First-principles data

Within r²SCAN+rVV10, the Ba4Sn3O10 member of the Ruddlesden-Popper homologous series (stress-free, space group I4/mmm) (remark: not checked against measurements) is found to have an average length of the bonds to barium of 2.876 Å, a smallest nearest-neighbor distance around Ba of 2.638 Å, a CN_eff(Ba) of 10.4, a largest barium shift from the ideal position of 0.04 Å, an average length of the bonds to tin of 2.065 Å and a smallest nearest-neighbor distance around Sn of 2.059 Å.